DFT results

| crystal | case | method | remark | result |
|---|---|---|---|---|
| magnesium at the Σ5 (310)[001] symmetric tilt grain boundary in fcc rhodium | substitutional at the most open Rh site, one solute per 0.91 nm² | r2SCAN | this method missed its lab check | solute segregation energy, referenced to a substitutional site in bulk Rh (negative values favour segregation) -0.48 eV |
| Ta at the coincidence interface of Rh(111) with β-Si3N4(0001) | one solute atom per 1.56 nm², matched at 25:3 surface cells, rotated by 30°, Si3N4 strained by 2% and 2% | RPBE | not checked against measurements; an idealized interface, with no sites tried inside the Si3N4 | E_seg at the most favorable segregation site, relative to a substitutional site in bulk Rh (negative if bound) -0.54 eV |